Computed values

trigonal Mg$_2$SrN$_2$ in P$\bar{3}$m1, No. 164, -2.4% (0001) biaxial strain | GW (G0W0 from PBE) | calculated smallest direct gap: 2.664 eV